Calculated properties

At the r²SCAN level, ZrAg2Zn9 (space group R-3m) shows an intensity reflection coefficient at 450 nm of 58 %, an intensity reflection coefficient at 550 nm of 54 %, an intensity reflection coefficient at 633 nm of 58 % and an intensity reflection coefficient at 650 nm of 58 %.
At the r²SCAN level, Ti5TaFe4 (space group P4/mmm) shows an intensity reflection coefficient at 450 nm of 57 %, an intensity reflection coefficient at 550 nm of 58 %, an intensity reflection coefficient at 633 nm of 58 % and an intensity reflection coefficient at 650 nm of 58 %.
At the r²SCAN level, Sc5BSe4 (space group I4/m) shows an intensity reflection coefficient at 450 nm of 29 %, an intensity reflection coefficient at 550 nm of 30 %, an intensity reflection coefficient at 633 nm of 31 % and an intensity reflection coefficient at 650 nm of 32 %.
According to r²SCAN, WIr2Pt4 (space group C2/m) has an intensity reflection coefficient at 450 nm of 68 %, an intensity reflection coefficient at 550 nm of 67 %, an intensity reflection coefficient at 633 nm of 68 % and an intensity reflection coefficient at 650 nm of 68 %.
At the r²SCAN level, Y6AgS4 (space group Cmcm) shows an intensity reflection coefficient at 450 nm of 32 %, an intensity reflection coefficient at 550 nm of 48 %, an intensity reflection coefficient at 633 nm of 59 % and an intensity reflection coefficient at 650 nm of 60 %.
At the r²SCAN level, Mg4PdAgAu2 (space group R-3m) shows an intensity reflection coefficient at 450 nm of 76 %, an intensity reflection coefficient at 550 nm of 74 %, an intensity reflection coefficient at 633 nm of 73 % and an intensity reflection coefficient at 650 nm of 74 %.
At the r²SCAN level, MgGa4Al (space group P-6m2) shows an intensity reflection coefficient at 450 nm of 82 %, an intensity reflection coefficient at 550 nm of 78 %, an intensity reflection coefficient at 633 nm of 75 % and an intensity reflection coefficient at 650 nm of 74 %.
According to r²SCAN, Pd3Ag2Ga (space group Cmmm) has an intensity reflection coefficient at 450 nm of 55 %, an intensity reflection coefficient at 550 nm of 55 %, an intensity reflection coefficient at 633 nm of 61 % and an intensity reflection coefficient at 650 nm of 63 %.
At the r²SCAN level, Cu3SeS (space group Ama2) shows an intensity reflection coefficient at 450 nm of 18 %, an intensity reflection coefficient at 550 nm of 16 %, an intensity reflection coefficient at 633 nm of 9 % and an intensity reflection coefficient at 650 nm of 8 %.
According to r²SCAN, Y2IrAu (space group P4/mmm) has an intensity reflection coefficient at 450 nm of 34 %, an intensity reflection coefficient at 550 nm of 38 %, an intensity reflection coefficient at 633 nm of 48 % and an intensity reflection coefficient at 650 nm of 52 %.
According to r²SCAN, Ba3Au2Ge2 (space group Immm) has an intensity reflection coefficient at 450 nm of 37 %, an intensity reflection coefficient at 550 nm of 40 %, an intensity reflection coefficient at 633 nm of 39 % and an intensity reflection coefficient at 650 nm of 38 %.
At the r²SCAN level, Mg5AlSn4 (space group P4/mmm) shows an intensity reflection coefficient at 450 nm of 81 %, an intensity reflection coefficient at 550 nm of 77 %, an intensity reflection coefficient at 633 nm of 75 % and an intensity reflection coefficient at 650 nm of 75 %.
According to r²SCAN, ScTaRh6 (space group Fm-3m) has an intensity reflection coefficient at 450 nm of 59 %, an intensity reflection coefficient at 550 nm of 57 %, an intensity reflection coefficient at 633 nm of 60 % and an intensity reflection coefficient at 650 nm of 62 %.
According to r²SCAN, BaCu4SbP2 (space group P4/mmm) has an intensity reflection coefficient at 450 nm of 27 %, an intensity reflection coefficient at 550 nm of 34 %, an intensity reflection coefficient at 633 nm of 39 % and an intensity reflection coefficient at 650 nm of 40 %.
According to r²SCAN, Pd4PtAu4 (space group I4/mmm) has an intensity reflection coefficient at 450 nm of 56 %, an intensity reflection coefficient at 550 nm of 62 %, an intensity reflection coefficient at 633 nm of 66 % and an intensity reflection coefficient at 650 nm of 67 %.
According to r²SCAN, ordered Cu3Sn0.5Ge0.5 (space group Pmm2) has an intensity reflection coefficient at 450 nm of 60 %, an intensity reflection coefficient at 550 nm of 55 %, an intensity reflection coefficient at 633 nm of 51 % and an intensity reflection coefficient at 650 nm of 50 %.